First-principles data

Cd2SeTe(110)–ErSb interface; r2SCAN meta-GGA; interface energy -0.452 J/m²
PdSi on CdSe(10-10); r2SCAN meta-GGA; interface energy 0.739 J/m²
BP(001)–PtGe interface; r2SCAN meta-GGA; interface energy 0.675 J/m²
interface between cobalt and copper; r2SCAN meta-GGA; interfacial energy 0.438 J/m²; separation work per unit interface area 3.53 J/m²
BaGe6 on Si(001); r2SCAN meta-GGA; interface energy 0.389 J/m²
WSi2 on Ge(111); r2SCAN meta-GGA; interface energy 1.77 J/m²
Ga2AsP(110)–Li interface; r2SCAN meta-GGA; interface energy -2.47 J/m²
BeTe(110)–Sn interface; r2SCAN meta-GGA; interface energy 0.600 J/m²
InGaP2(001)–YAs interface; r2SCAN meta-GGA; interface energy -0.422 J/m²
ZrN on InGaAs2(001); r2SCAN meta-GGA; interface energy 1.40 J/m²
Si(100)–Ta interface; r2SCAN meta-GGA; interface energy -0.196 J/m²
CdS(000-1)–La interface; r2SCAN meta-GGA; interface energy -4.25 J/m²